Computed values

AgTe2 (space group P-3m1) (wavelength: 1240, thickness: 10) was studied in r2SCAN, where its b* equals 0.0, its C* value in CIELAB colour space equals 1, its solar absorptance of a flat surface equals 16 %, its light transmittance τv of a layer of thickness 10 nm under daylight illumination equals 30 %, its width of the hyperbolic energy window equals 0.00 eV and its difference in reflectivity between polarization directions at a wavelength of 1240 nm equals 4 points.
Within r2SCAN, the (321) face of BaSrHgSn (space group F-43m) (remark: may be polar) is found to have a specific surface energy of 0.63 J/m^2.
Zn3WN4 (space group P-43m) was studied in r2SCAN, where its formation energy equals -0.39 eV atom⁻¹.
Within Meep, on r²SCAN with the gap of HSE06, AgI (space group F-43m) (gap: HSE06) is found to have a two-pitch best-focus delta of the mask of 13.7 nm and an image contrast of the mask's dense lines of 99.8 %.
Within HSE06, NaLaAg2(BO3)2 (space group P21/c) is found to have a V/N of 13.2 Å^3/atom.
Ta2As (space group Pnnm) was studied in r²SCAN+rVV10, for the best-conducting or the mean polarisation (remark: above a zero of ε1 at 1.84 eV that is too damped to count), where its lowest plasmon energy (best-conducting or mean polarization) equals 21.72 eV.
ScAsS (space group P3m1) (spin-orbit: if heavy) was studied in anisotropic Eliashberg theory in r²SCAN, where its Tc (anisotropic Eliashberg, r2SCAN, any SOC correction included) equals 0.0 K.
Within r²SCAN+rVV10, AgAl2SbTe2 (space group I-4m2) is found to have a formation energy of -0.32 eV atom⁻¹.
InAl2S4 (space group Fd-3m) was studied in r2SCAN, where its width of the transparency window above the lowest plasmon equals 0.65 eV, its width of the hyperbolic energy window equals 0.00 eV, its C* value in CIELAB colour space equals 10, its L* equals 43, its CIE a* equals -4 and its b* equals -9.
Within r2SCAN, Tb4YN3 (space group R3m) is found to have a maximum zone-center phonon frequency without the nonanalytic correction of 499 cm^-1, a lowest optic-mode frequency ω_opt,min of 15 cm^-1 and a frequency of Y vibrating in phase with its periodic images of 164 cm^-1.
CrGeAsO6 (space group P42nm) was studied in r²SCAN+U, where its magnetic moment per atom equals 0.00 μ_B/atom.
Within r2SCAN, KTaO2 (space group R3m) is found to have a modulus of rigidity (G) of 97 GPa and a Young's modulus of 243 GPa.
HgSb2S4 (space group C2/m) (carriers: electrons) was studied in HSE06 with spin-orbit coupling where it matters, where its electron effective mass equals 0.41 m0.
Bi2MnFeO6 (space group P1) was studied in HSE06, where its magnetic moment per atom equals 0.10 μ_B/atom.
Li4B3C5 (space group P-6m2) was studied in phonons alone in r²SCAN, at 300 K, where its electronic mean free path ℓ at T = 300 K calculated with r²SCAN equals 39.2 nm.
Within r2SCAN, LaSiO (space group Cmcm) is found to have a formation energy of -2.20 eV atom⁻¹.
Within PBEsol, the (100) face of Ta5AlSb2 (space group I4/mcm) is found to have a work function of 4.25 eV.
Within HSE06, Ca2GeO4 (space group Pbca) is found to have a computed Eg (direct) of 5.23 eV.
Zr8Re (space group R-3) (no spin) was studied in r2SCAN, where its formation energy equals -0.06 eV atom⁻¹.
Within r2SCAN, LiRhO2 (space group I41/amd) is found to have a formation energy of -1.32 eV atom⁻¹.
The (10-17) surface of PtCu6 (space group R-3m) was studied in r2SCAN, where its work function equals 4.82 eV.
ThOSe (space group P4/nmm) was studied in a fit to the RPA's screening (on r²SCAN's bands), where its screening parameter equals 1.38 Å⁻¹.
The (01-18) surface of CaSc3O4 (space group R-3m) was studied in r2SCAN, where its specific surface energy equals 0.93 J/m^2.
Within r2SCAN, V7Fe17Ga4Al4 (space group I4/mmm) is found to have a K0 of 151 GPa.